DFT results

* (101) surface of α-cristobalite SiO2 with 4.9 Q³ silanols/nm², band of the bend of OH bonded to Hf and Si (one mode per cell) at the reacting site after the step O-HfCl3* + glycol → O-HfCl2(OCH2CH2OH)* + HCl (earlier: HfCl4 binds at O-H and loses Cl as HCl), 1.6 nm² per periodic cell: r2SCAN+rVV10 (remark: the product may have lower forms) participation of the named motion in the band 74 %
* hydroxylated monoclinic HfO2(001) slab carrying 7.6 bridging OH groups per square nanometer, band of the bend of OH bonded to three Hf (mixed with the bend of OH bonded to two Hf; the lower in wavenumber of 2 such; one mode per cell) at the reacting site before the step O-H* + O-HfCl3* → (O)2HfCl2* + HCl (earlier: HfCl4 binds at O-H and loses Cl as HCl; one surface proton had also moved), 1.1 nm² per periodic cell: r2SCAN+rVV10 (remark: less sure, as it couples to atoms that were held) participation of the named motion in the band 40 %
* β-Si3N4(0001) with NH2 and NH coverages of 6.0 and 6.0 nm⁻², band of the bend of NH bonded to two Si (mixed with the antisymmetric Si-N stretch of NH bonded to two Si; the 2nd highest in wavenumber of 3 such; one mode per cell) at the reacting site after the step N-H* + HfI4 → N-HfI3* + HI, 1.5 nm² per periodic cell: r2SCAN+rVV10 (remark: the product may have lower forms) participation of the named motion in the band 74 %
* bare Ru(0001), band of the skeletal bend at CH bonded to two C, Pt and Ru (the lower in wavenumber of 2 such; one mode per cell) at the reacting site after the step Pt(MeCp)Me3 → C9H15Pt* + H* (Pt(MeCp)Me3 dissociates at a C-H bond of the ring's methyl), 1.0 nm² cell: r2SCAN+rVV10 (remark: the product may have lower forms) participation of the named motion in the band 60 %
* Si(001)-2×1 surface without adsorbates, band of the bend of SiH bonded to B, two Si and Sn (2 modes per cell) at the reacting site after the step BH3(g) → BH2* + H* (at the two atoms of one dimer (bare Si and bare Sn)), 2.4 nm² per periodic cell: r2SCAN+rVV10 (remark: the product may have lower forms) participation of the named motion in the band 65 %
* hydroxylated α-Al2O3(0001), with 15.3 bridging OH per nm², band of the rock of CH3 bonded to Si (mixed with the bend of OH bonded to two Al; the 2nd highest in wavenumber of 3 such; 2 modes per cell) at the reacting site after the step O-H* + O-SiMe2(NMe2)* → (O)2SiMe2* + HNMe2 (earlier: SiMe2(NMe2)2 binds at O-H and loses NMe2 as HNMe2), 1.4 nm² cell: r2SCAN+rVV10 (remark: the product may have lower forms) participation of the named motion in the band 51 %
* AlN(10-10), with one NH2 on each top Al and one H on each top N, band of the symmetric Hf-N stretch of NH2 bonded to Hf (one mode per cell) at the reacting site after the step N-H* + N-Hf(NH2)3* → (N)2Hf(NH2)2* + NH3 (earlier: HfCl4 binds at N-H and loses Cl as HCl, then NH3 replaces the grafted group's Cl with NH2, releasing HCl (three times)), 0.9 nm² cell: r2SCAN+rVV10 (remark: the product may have lower forms; less sure, as it couples to atoms that were held) participation of the named motion in the band 54 %
* a-InGaZnO4 terminated by OH at an areal density of 6.9 nm⁻², band of the twist of CH2 bonded to C and N (mixed with the wag of CH2 bonded to C and N; the higher in wavenumber of 2 such; one mode per cell) at the reacting site before the step O-SiH2(NEt2)* + H2O → O-SiH2(OH)* + HNEt2 (earlier: SiH2(NEt2)2 binds at O-H and loses NEt2 as HNEt2), 1.2 nm² per periodic cell: r2SCAN+rVV10 (remark: one small patch, and a learned potential made the glass) participation of the named motion in the band 54 %
* Mo(110) with O occupying threefold hollows at half-monolayer coverage, (2×1), band of the rock of CH3 bonded to N (the 2nd highest in wavenumber of 4 such; one mode per cell) at the reacting site after the step SiMe3(NMe2) → SiMe3* + NMe2*, 1.1 nm² per periodic cell: r2SCAN+rVV10 (remark: the product may have lower forms) participation of the named motion in the band 76 %
* bare (10-10) surface of GaN, band of the rock of CH3 bonded to Si (mixed with the antisymmetric Si-C stretch of CH3 bonded to Si; the 2nd highest in wavenumber of 3 such; one mode per cell) at the reacting site after the step SiMe3(NMe2) → SiMe3* + NMe2*, 1.0 nm² per periodic cell: r2SCAN+rVV10 (remark: the product may have lower forms) participation of the named motion in the band 64 %